GGA-PBEsol run on Ti₂CdPb (space group Pmmm), +0.75% equibiaxial strain in (001) finished: V/N = 19.1 A^3/atom